Computed values

| formula | symmetry | method | result |
|---|---|---|---|
| HfNbC2 | R-3m | r²SCAN | crystal density 10.38 g/cm³; E_hull (compound itself excluded from the hull) -6 meV per atom; cohesive energy 7.89 eV per atom; N(EF) 0.31 per eV per atom |
| Mg₄O | R3̄m | r²SCAN | crystal density 2.21 g/cm³; E_hull (compound itself excluded from the hull) 196 meV per atom; cohesive energy 2.93 eV per atom; N(EF) 0.29 per eV per atom |
| Co₂AlGe₂ | P4/nmm | r²SCAN+rVV10 | crystal density 7.17 g/cm³; E_hull (compound itself excluded from the hull) 171 meV per atom; cohesive energy 4.46 eV per atom; N(EF) 0.42 per eV per atom |
| CuSc₂PS₂ | R3m | r²SCAN | crystal density 3.74 g/cm³; E_hull (compound itself excluded from the hull) 72 meV per atom; cohesive energy 5.09 eV per atom |